Calculations on bis(ethylbenzene)molybdenum adsorbed on (0001) surface of β-Si<sub>3</sub>N<sub>4</sub> with 6.0 OH and 6.0 NH groups per square nanometre (1.50 nm² supercell, gas pressure 10 Pa) with transition-state theory on ωB97M-V//r2SCAN+rVV10 (remark: not checked against measurements; the slab has a lower form) yield a log10 of the fractional coverage of physisorbed or chemisorbed intact molecules in equilibrium with the gas at 250 °C, not counting reactions of -5.3. Calculations on MoO2Cl2 adsorbed on a full inhibitor layer of butanethiol (bound by BuSH + F* → C4H9S* + HF; 4.2 per nm²), less one molecule per cell, on fluorine-functionalized amorphous HfO<sub>2</sub> at a coverage of 6.7 F/nm² (1.19 nm² supercell, gas pressure 10 Pa) with transition-state theory on ωB97M-V//r2SCAN+rVV10 (remark: not checked against measurements; one patch of a glass that a learned potential made; the slab has a lower form; with estimated vibrations) yield a log10 of the fractional coverage of physisorbed or chemisorbed intact molecules in equilibrium with the gas at 400 °C, not counting reactions of -6.4. Calculations on diethylzinc adsorbed on a full inhibitor layer of aniline (bound by aniline + OH* → C6H6N* + H2O; 4.5 per nm²) on amorphous Al2O3 with 7.2 OH per nm² (1.11 nm² cell, gas at 10 Pa) with transition-state theory on optB88-vdW//r2SCAN+rVV10 (remark: not checked against measurements; one patch of a glass that a learned potential made; the slab has a lower form; with estimated vibrations) yield a log10 of the fractional coverage of physisorbed or chemisorbed intact molecules in equilibrium with the gas at 250 °C, not counting reactions of -8.1. With transition-state theory on r2SCAN+rVV10, we obtain for AlCl3 adsorbed on a full inhibitor layer of (dimethylamino)trimethylsilane (bound by SiMe3(NMe2) → SiC5H14N* + ½ H2; 2.0 per nm²), less one molecule per cell, on bare Mo(110) (1.54 nm² cell, gas at 10 Pa) (remark: not checked against measurements; with estimated vibrations) a log10 of the fractional coverage of physisorbed or chemisorbed intact molecules in equilibrium with the gas at 250 °C, not counting reactions of 0.0.